Simulation summary

TaTiB4 [P6/mmm], neutral Ti vacancy, 24-atom cell, from the pure elements / DFT (PBEsol) / E_form: 4.0 eV
GeSi2 [P3m1], point defect V(Ge)^0 (next to 4 Ge), 36-atom cell, Ge-rich / DFT (PBEsol) (remark: doubtful: it includes the strain energy of another functional's geometry) / E_form: 1.9 eV
Al2ILa2 [P63/mmc], point defect V(La)^0, 40-atom cell, from the pure elements / r2SCAN meta-GGA / E_form: 2.8 eV
ordered Cd0.25Zn0.75O [P3m1], point defect Li(i)^0, 32-atom cell, from the pure elements / DFT (PBEsol) / E_form: -1.3 eV
N8Si5Zr [I-4], point defect V(Si)^0 (site 2 of 2), 28-atom cell, from the pure elements / SevenNet-l3i5 (machine-learned potential) (remark: doubtful: the cell, or its vacuum, may be too small for this result) / E_form: 7.2 eV
CrTiZrN3 [P3m1], neutral Ti-on-Zr antisite, 24-atom cell, from the pure elements / DFT (PBE) / E_form: 0.0 eV
sulvanite-type copper tantalum selenide [P-43m], point defect V(Se)^0, 32-atom cell, from the pure elements / r2SCAN meta-GGA / E_form: 4.1 eV
lead metagermanate [C2/m], point defect V(O)^0 (next to 2 Ge), 30-atom cell, from the pure elements / DFT (PBEsol) / E_form: 3.8 eV
ordered Mg0.5Zn0.5SnO3 [R3], point defect Sn(Zn)^0, 40-atom cell, from the pure elements / DFT (PBE) / E_form: 1.7 eV
LaTi3Si4 [Pm], neutral Si vacancy (site 3 of 4), 32-atom cell, from the pure elements / DFT-LDA / E_form: 3.2 eV
ordered Ta0.25Nb0.75P [C2], point defect Nb(Ta)^0, 32-atom cell, from the pure elements / DFT (PBE) (remark: doubtful: it includes the strain energy of another functional's geometry) / E_form: -0.2 eV
F6Na2Th [P-62m], point defect Th(Na)^0, 27-atom cell, from the pure elements / DFT (PBEsol) / E_form: 4.1 eV
BeSiZr [P63/mmc], point defect Be(Si)^0, 24-atom cell, from the pure elements / DFT (PBEsol) / E_form: 1.5 eV
O7ScSi2Y [C2], point defect Si(i)^0, 33-atom cell, from the pure elements / MACE-MPA-0+D3(BJ) (machine-learned potential) / E_form: 4.8 eV
InAl2N2P [P3m1], neutral P vacancy, 24-atom cell, from the pure elements / DFT (PBEsol) / E_form: 2.0 eV
CuPt-ordered GaAs0.5Sb0.5, point defect As(Ga)^0 (next to 1 As and 3 Sb), 28-atom cell, from the pure elements / revPBE+D3(BJ) (remark: doubtful: it includes the strain energy of another functional's geometry) / E_form: 1.6 eV